When hydrogen interstitial defect in amorphous In-Ga-Zn oxide of metal composition In:Ga:Zn = 3:1:2 (168-atom supercell, sample 2) is calculated with r²SCAN (remark: a learned potential made the glass; not checked against measurements), the mean energy over all O sites, relative to the most stable form found (charge +1) is 1.05 eV and the standard deviation of the energy over all O sites (charge +1) is 0.41 eV.

When AlH3(N(CH3)3) adsorbed on Al-terminated θ-CuAl2(001) precovered with 8.2 Cl per nm² (surface cell area 1.46 nm²) is calculated with rev-vdW-DF2 (remark: the surface itself rearranges), the shortest bond from adsorbate Al to surface Al is 2.93 Å, the shortest bond from adsorbate H to surface Al is 1.73 Å, the Al-N bond length within the adsorbate is 2.02 Å, the C-N bond length within the adsorbate is 1.49 Å and the longest Al-H bond length within the adsorbate is 1.72 Å.

When the hcp Ru (20-21)[1-210] symmetrical tilt grain boundary containing Cu (dopant on Ru site, 1.39 dopant atoms/nm²) is calculated with LAK + Landauer transport (remark: the same calculation in r2SCAN missed its lab check on pure metals' clean boundaries; may not be converged), the specific resistance added to the clean boundary's is 0.066 fΩ m², the specific resistance is 0.532 fΩ m², the mean electron reflection probability is 44.5 % and the Landauer conductance per area is 0.8362 ×10¹⁵ S/m².

We ran HSE06 (partly with r2SCAN force constants) + T-matrix and Boltzmann transport on Fe on C's site in 3C-SiC [F-43m] (neutral, Fe relaxed off the site, like an interstitial beside a vacancy, 1e20 defects/cm³) (remark: the same calculation in r2SCAN missed its lab check; from a small supercell, whose images affect the defect strongly) and found that its mean phonon-defect scattering rate (2 THz) is 0.85 ns⁻¹, its mean phonon-defect scattering rate (3 THz) is 13 ns⁻¹, its mean phonon-defect scattering rate (4 THz) is 230 ns⁻¹, its mean phonon-defect scattering rate (6 THz) is 180 ns⁻¹, its mean phonon-defect scattering rate (8 THz) is 160 ns⁻¹ and its mean phonon-defect scattering rate (12 THz) is 140 ns⁻¹.

When the decomposition CH3CH2CH2CH* → CH3CH2CH2C* + H* over Al-terminated γ-TiAl(110) is calculated with r2SCAN+rVV10//rev-vdW-DF2 (remark: not checked against measurements; the slab's lower magnetic state isn't used), the reaction energy (each species adsorbed separately) is -0.43 eV.

When interstitial B in 2H-MoTe2 [P63/mmc] is calculated with HSE (remark: a lower state may be missing; a charge may not be stable; this method missed its lab check on levels), the emission width at 300 K (electron capture at charge +1) is 0.26 eV.

We ran rev-vdW-DF2 + harmonic transition-state theory on diffusion of subsurface H toward the Al/Rh-terminated RhAl(110) surface (1.3 H/nm², most stable site at depth 2.15–4.3 Å → most stable subsurface site at depth ≤ 2.15 Å, no tunneling correction) (remark: not checked against measurements) and found that its log10 of the rate constant in s⁻¹ (200 °C) is 10.8, its log10 of the rate constant in s⁻¹ (300 °C) is 11.2 and its log10 of the rate constant in s⁻¹ (400 °C) is 11.5.

We ran HSE on Li on Hf's site in monoclinic HfO2 [P21/c] (net spin 2 μB at charge +1 and 1 μB at charge 0) (remark: the same atoms are lower as another defect; from an extrapolated curve; such values missed their lab check) and found that its relaxation energy (charge +1, from the geometry of charge 0) is 1.29 eV and its Huang Rhys factor (charge +1, from the geometry of charge 0) is 34.

When an In atom (bonded to 5 O; 3.14 Å from the defect) at an O vacancy (charge +2; the missing O was bonded to 1 In, 1 Ga and 1 Zn; nearest metals In at 2.6 Å, Zn at 2.7 Å, Zn at 2.8 Å, Ga at 2.9 Å and In at 3.1 Å) in amorphous InGaZnO4 (cooled at 270 K/ps) is calculated with r²SCAN (remark: not checked against measurements; a learned potential made the glass; includes a lasting rearrangement of the glass; without the cell's charged background, about 0.2 eV higher per unit of positive charge; with the core hole its sign may differ), the initial-state In 1s binding-energy shift (relative to its element's mean in the defect-free film) is 0.10 eV and the initial-state In 1s binding-energy shift (relative to the same atom without the defect) is 0.13 eV.

We ran HSE06 + Boltzmann transport with a constant mean free path on RhSn4 [I4_1/acd, no. 142] (structure optimized with r2SCAN) (remark: not checked against measurements) and found that its transverse orbital magnetoresistance Δρ/ρ (averaged over three axes, with field times mean free path at 100 T nm) is 6.2 %, its transverse orbital magnetoresistance Δρ/ρ (averaged over three axes, with field times mean free path at 1000 T nm) is 93 %, its longitudinal orbital magnetoresistance Δρ/ρ (averaged over three axes, with field times mean free path at 100 T nm) is 2.4 % and its longitudinal orbital magnetoresistance Δρ/ρ (averaged over three axes, with field times mean free path at 1000 T nm) is 29 %.

We ran r²SCAN on an In atom (bonded to 6 O; 3.13 Å from the defect) at an O vacancy holding two H (charge +2; as one H on metal and a hydroxyl; the missing O was bonded to 3 In; nearest metals In at 2.1 Å, In at 2.5 Å, Zn at 2.8 Å, In at 2.9 Å and Zn at 3.4 Å) in amorphous multicomponent oxide with In, Ga and Zn cations in a mole ratio of 4:2:3 (remark: not checked against measurements; a learned potential made the glass; without the cell's charged background, about 0.2 eV higher per unit of positive charge; with the core hole its sign may differ) and found that its initial-state In 1s binding-energy shift (relative to its element's mean in the defect-free film) is -0.46 eV and its initial-state In 1s binding-energy shift (relative to the same atom without the defect) is -0.13 eV.

When an O atom (bonded to 1 In and 2 Zn at 1.90 to 2.04 Å) in amorphous In-Zn mixed oxide with a molar In-to-Zn ratio of 1:2 (sample 2, generated by quenching, no defect introduced) is calculated with LAK on r2SCAN geometries (remark: such values missed their lab check; a learned potential made the glass; the sign means little, as η is near 1), the quadrupole coupling C_Q of ¹⁷O is 4.48 MHz.

We ran CCSD(T)//PBE0-D3(BJ) on the gas-phase reaction WCl4 → WCl3 + Cl and found that its reaction enthalpy at 298 K is 357.4 kJ/mol.

We ran transition-state theory on r2SCAN+rVV10 on the reaction O-H* + Ru(tmm)(CO)3 → O-Ru(CO)3(tmm·H)* (Ru(tmm)(CO)3 = tricarbonyl(trimethylenemethane)ruthenium) at a full inhibitor layer of bis(dimethylamino)dimethylsilane (bound by SiMe2(NMe2)2 + H* → SiC4H12N* + C2H7N; 1.9 per nm²) on Ru(0001) surface covered by disordered RuO2 with 3.8 OH/nm² (Ru native-oxide model) (10 Pa gas pressure, 1.57 nm² cell) (remark: not checked against measurements; from a constrained structure, not a true saddle; one patch of a glass that a learned potential made; other bonds change too; the true top may be higher; with estimated vibrations) and found that its log10 of the reverse rate constant in s⁻¹ (250 °C) is 8.3.

When cation–anion codoped Pca2₁ ZrO2 (Ga on 6.25% of cation sites, F on 3.12% of anion sites) (zero pressure, single Zr30Ga2O62F2 SQS realization, uniform (no nucleation or domain walls) switching via Pbcm with through-plane O displacement past the cations) is calculated with r²SCAN (remark: not checked against measurements), the switching barrier is 131.4 meV per formula unit, the energy of the reversed state relative to the start, with the dopants left in place is 0.2 meV per formula unit and the spontaneous polarization (half the charge switched along c) is 72.4 μC/cm².

We ran optB88-vdW//rev-vdW-DF2 on AlCl2* on Rh(211) (remark: the same calculation in rev-vdW-DF2 missed its lab check; some starts fell apart, so it may be short-lived) and found that its formation energy (against Al(s), HCl(g) and H2(g)) is -4.98 eV.